Within r2SCAN with HSE06 band edges, H at an interstitial site in U3CdNa4N8 [R-3m] is found to have an E_ZPL (hole capture, initial charge 0) of 1.78 eV, a dFC (hole capture, initial charge state 0) of 0.40 eV, a ⟨ħω⟩ (h⁺ capture, initial q = 0) of 80 meV, a classical nonradiative hole-trapping barrier (defect charge 0 before capture) of 1.20 eV, a peak emission energy Eem for hole capture at charge 0 (if radiative) of 1.38 eV and an emission FWHM at 300 K for hole capture in charge state 0 of 0.44 eV.

A substitutional Tb impurity at the Ca site in MgCaBaAsP [Cmc2_1] was studied in r2SCAN+rVV10 with HSE06 band edges (remark: further charges may be stable; 4f levels left out), where its (+1/0) donor level above the valence band equals 1.29 eV and its (+1/0) donor level below the conduction band equals 0.02 eV.

Sn2Zn2As3P [C2] was studied in r2SCAN+rVV10 with HSE06 band edges, where its p-type doping limit above the VBM equals -0.16 eV and its n-type doping limit (E_CBM − EF) equals -0.11 eV.

Ti on Al's site in Al2Se3 [Cc] (site 4a at 0 0.07 0, in the growth that favours it most) was studied in r2SCAN with HSE06 band edges, where its formation energy at the VBM for charge state +1 equals -0.03 eV, its formation energy at the VBM for charge state 0 equals 0.75 eV, its formation energy at the VBM for charge state -1 equals 2.92 eV, its formation energy at the VBM for charge state -2 equals 6.45 eV and its formation energy at the VBM for charge state -3 equals 9.38 eV.

The (10-110) facet of Ti5CN4 [R-3m] (Ti5CN4 termination above Ti5CN4) was studied in r2SCAN meta-GGA, where its outward relaxation of surface N atoms relative to the slab center equals 0.03 Å, its outward relaxation of surface Ti atoms relative to the slab center equals -0.11 Å and its outward relaxation of surface C atoms relative to the slab center equals 0.08 Å.

Se vacancy in As2Se2S [C2/m] (site 4i at 0.48 0 0.72) was studied in r2SCAN+rVV10 with HSE06 band edges (remark: further charges may be stable), where its E_ZPL (hole capture, initial charge +1) equals 0.69 eV, its dFC (hole capture, initial charge state +1) equals 0.53 eV, its ⟨ħω⟩ (h⁺ capture, initial q = +1) equals 11 meV, its lower bound on the HR factor for hole capture at charge +1 equals 48.4 and its classical nonradiative hole-trapping barrier (defect charge +1 before capture) equals 0.01 eV.

The (10-11) facet of purple bronze Mo6TlO17 (O termination above O (out of 4 O), Mo, 3 O (out of 4 O), Mo, 2 O and Mo and, on the other side, O termination above O (out of 4 O), O, Mo, 3 O (out of 4 O), Mo, 2 O and Mo) was studied in r2SCAN meta-GGA, where its surface energy averaged over both terminations equals 0.81 J/m2 and its average isotropic surface stress (positive = tensile) equals 0.4 N/m.

Within HSE06 hybrid DFT, a substitutional Mo impurity at the As site in As2O5 (arsenic pentoxide) [P2_12_12_1] (site 4a at 0.12 0.65 0.9) is found to have a (+1/0) donor level above the valence band of 2.48 eV, a (+1/0) donor level below the conduction band of 1.29 eV, a (0/-1) acceptor level above the valence band of 3.63 eV and a (0/-1) acceptor level below the conduction band of 0.13 eV.

Within r2SCAN+rVV10, the (110) surface of Rb4P21I [Cmcm] (ending in half a plane of P over I) is found to have a calculated surface gap of 1.36 eV.

H at an interstitial site in BaTiO3 (barium titanate) [Amm2] (in the growth that favours it most) was studied in r2SCAN with HSE06 band edges (remark: further charges may be stable; By its imaginary polar vibration the perfect crystal would distort at 0 K, and these numbers are for the undistorted form), where its formation energy at the VBM for charge state +1 equals -1.39 eV, its formation energy at the VBM for charge state 0 equals 2.11 eV and its formation energy at the VBM for charge state -1 equals 6.66 eV.

The (001) facet of Bi2BaSe4 [Cmcm] (Se termination above Bi, from the bulk band edges) was studied in HSE06 hybrid DFT, where its conduction band minimum below the vacuum level equals 4.67 eV.

Within r2SCAN with HSE06 band edges, a substitutional Cu impurity at the Zr site in monoclinic zirconia [P2_1/c] (in the growth that favours it most) is found to have a defect formation enthalpy with the Fermi energy at midgap of 1.30 eV.